formula; system; functional; remark; energy of the initial state relative to the neutral dangling bond alone, H2 in the gas and a hole at the valence edge of 4H-SiC [eV]; energy of the transition state relative to the neutral dangling bond alone, H2 in the gas and a hole at the valence edge of 4H-SiC [eV]; energy of the final state relative to the neutral dangling bond alone, H2 in the gas and a hole at the valence edge of 4H-SiC [eV]
Si dangling bond back-bonded to three C atoms near the Al2O3/4H-SiC(0001) interface; 0.8 Å into the 4H-SiC from interface 1, the Si face, (0001), of 4H-SiC against Al2O3, total charge +1, reaction: Si-H + H on an anion → bare Si + H2; HSE06; "one path at one site in one model; this method missed its lab check"; -3.36; -1.70; -1.74